DFT results

At the HSE06 + SOC level, the Al0.75Ga0.25As/GaAs heterojunction, strained to Al0.0625Ga0.9375As (001) shows an electron barrier from the first layer into the second of -0.225 eV, a hole barrier from the first layer into the second of -0.435 eV, a calculated first layer's gap of 1.962 eV and a calculated second layer's gap of 1.302 eV.

At the HSE06 + SOC level, the In0.0625Ga0.9375Sb/AlSb heterojunction, strained to InAs0.6875Sb0.3125 (110) shows an electron barrier from the first layer into the second of 0.762 eV, a hole barrier from the first layer into the second of 0.490 eV, a calculated first layer's gap of 0.248 eV and a calculated second layer's gap of 1.501 eV.

At the HSE06 + SOC level, the AlAs0.25P0.75/MgS0.5Se0.5 heterojunction, strained to GaAs (110) (remark: this method failed a lab check: barrier for electrons) shows an electron barrier from the first layer into the second of 0.374 eV.

According to a dielectric-dependent hybrid + SOC, the SrSnO3/SrZrO3 heterojunction, strained to LaScO3 (001) (remark: this method failed a lab check: barrier for electrons) has an electron barrier from the first layer into the second of 1.754 eV.

At the HSE06 + SOC level, the Hg0.3125Zn0.6875S0.1875Se0.8125/Hg0.0625Mg0.9375S0.5625Te0.4375 heterojunction, strained to InP (001) shows an electron barrier from the first layer into the second of 1.297 eV, a hole barrier from the first layer into the second of -0.021 eV, a calculated first layer's gap of 1.276 eV and a calculated second layer's gap of 2.552 eV.

According to HSE06 + SOC, the In0.875Ga0.125As0.5Sb0.5/In0.25Al0.5Ga0.25Sb heterojunction, strained to In0.1875Al0.8125Sb (001) has an electron barrier from the first layer into the second of 0.957 eV, a hole barrier from the first layer into the second of -0.008 eV, a calculated first layer's gap of 0.108 eV and a calculated second layer's gap of 1.057 eV.

According to a dielectric-dependent hybrid + SOC, the β-Al0.75Ga1.25O3/β-Al0.75In0.5Ga0.75O3 heterojunction, strained to β-Ga2O3 (010) has an electron barrier from the first layer into the second of -0.791 eV, a calculated first layer's gap of 5.781 eV and a calculated second layer's gap of 4.960 eV.

According to HSE06 + SOC, In0.1875Al0.8125Sb/AlSb on In0.3125Al0.6875Sb(001) has an electron barrier from the first layer into the second of -0.125 eV, a hole barrier from the first layer into the second of 0.048 eV, a calculated first layer's gap of 1.401 eV and a calculated second layer's gap of 1.325 eV.

At the a dielectric-dependent hybrid + SOC level, the KNbO3/CaZrO3 heterojunction, strained to CaZrO3 (001) (remark: this method failed a lab check: barrier for electrons) shows an electron barrier from the first layer into the second of 2.739 eV.

At the HSE06 + SOC level, the Hg0.0625Zn0.9375Se/Zn0.375Cd0.625S heterojunction, strained to GaAs (001) shows an electron barrier from the first layer into the second of -0.330 eV, a hole barrier from the first layer into the second of 0.687 eV, a calculated first layer's gap of 2.073 eV and a calculated second layer's gap of 2.430 eV.

At the a dielectric-dependent hybrid + SOC level, the β-Al1.5In0.25Ga0.25O3/β-AlGaO3 heterojunction, strained to β-Al1.5In0.25Ga0.25O3 (010) shows an electron barrier from the first layer into the second of 0.160 eV, a calculated first layer's gap of 6.358 eV and a calculated second layer's gap of 6.339 eV.

At the HSE06 + SOC level, In0.25Al0.375Ga0.375As/AlAs0.8125P0.0625Sb0.125 on InP(001) shows an electron barrier from the first layer into the second of 0.191 eV, a hole barrier from the first layer into the second of 0.131 eV, a calculated first layer's gap of 1.185 eV and a calculated second layer's gap of 1.507 eV.

According to HSE06 + SOC, the CdS/CdS0.75Te0.25 heterojunction, strained to InP (001) has an electron barrier from the first layer into the second of 0.016 eV, a hole barrier from the first layer into the second of -0.754 eV, a calculated first layer's gap of 2.092 eV and a calculated second layer's gap of 1.353 eV.

According to HSE06 + SOC, the Al0.9375Ga0.0625As0.6875P0.3125/AlP heterojunction, strained to GaAs0.4375P0.5625 (001) has an electron barrier from the first layer into the second of -0.224 eV, a hole barrier from the first layer into the second of 0.454 eV, a calculated first layer's gap of 1.892 eV and a calculated second layer's gap of 2.122 eV.

According to HSE06 + SOC, the In0.75Ga0.25P/In0.0625Al0.9375As0.25P0.75 heterojunction, strained to GaAs (110) has an electron barrier from the first layer into the second of -0.028 eV, a hole barrier from the first layer into the second of 0.426 eV, a calculated first layer's gap of 1.621 eV and a calculated second layer's gap of 2.019 eV.

At the a dielectric-dependent hybrid + SOC level, the SrZrO3/Ca0.5Pb0.5HfO3 heterojunction, strained to SrZrO3 (001) (remark: this method failed a lab check: barrier for electrons) shows an electron barrier from the first layer into the second of -0.124 eV.

According to a dielectric-dependent hybrid + SOC, the β-Al0.25In0.25Ga1.5O3/β-Al0.5Ga1.5O3 heterojunction, strained to β-Al0.5Ga1.5O3 (001) has an electron barrier from the first layer into the second of 0.396 eV, a calculated first layer's gap of 5.112 eV and a calculated second layer's gap of 5.547 eV.

According to HSE06 + SOC, the Al0.75Ga0.25As0.6875Sb0.3125/AlAs0.375Sb0.625 heterojunction, strained to InP (110) has an electron barrier from the first layer into the second of -0.168 eV, a hole barrier from the first layer into the second of -0.154 eV, a calculated first layer's gap of 1.602 eV and a calculated second layer's gap of 1.280 eV.

At the HSE06 + SOC level, the GaAs0.4375Sb0.5625/Al0.25Ga0.75As0.3125Sb0.6875 heterojunction, strained to InP (001) shows an electron barrier from the first layer into the second of 0.333 eV, a hole barrier from the first layer into the second of -0.025 eV, a calculated first layer's gap of 0.693 eV and a calculated second layer's gap of 1.001 eV.

At the a dielectric-dependent hybrid + SOC level, the Sr0.5Ca0.5SnO3/KTaO3 heterojunction, strained to SrTiO3 (001) (remark: this method failed a lab check: barrier for electrons) shows an electron barrier from the first layer into the second of -0.759 eV.

At the a dielectric-dependent hybrid + SOC level, the Sr0.5Pb0.5TiO3/BiAl0.25Sc0.75O3 heterojunction, strained to BiAl0.25Sc0.75O3 (001) (remark: this method failed a lab check: barrier for electrons) shows an electron barrier from the first layer into the second of 0.466 eV.

At the HSE06 + SOC level, the Al0.1875Ga0.8125N/Al0.3125Ga0.6875N heterojunction, strained to GaN (0001) shows an electron barrier from the first layer into the second of 0.141 eV, a calculated first layer's gap of 3.572 eV and a calculated second layer's gap of 3.795 eV.

According to HSE06 + SOC, the AlP/AlAs0.1875P0.8125 heterojunction, strained to GaP (001) has an electron barrier from the first layer into the second of 0.003 eV, a hole barrier from the first layer into the second of -0.178 eV, a calculated first layer's gap of 2.204 eV and a calculated second layer's gap of 2.029 eV.

At the HSE06 + SOC level, the In0.875Ga0.125P/In0.625Ga0.375P heterojunction, strained to InP (001) shows an electron barrier from the first layer into the second of 0.096 eV, a hole barrier from the first layer into the second of -0.107 eV, a calculated first layer's gap of 1.345 eV and a calculated second layer's gap of 1.334 eV.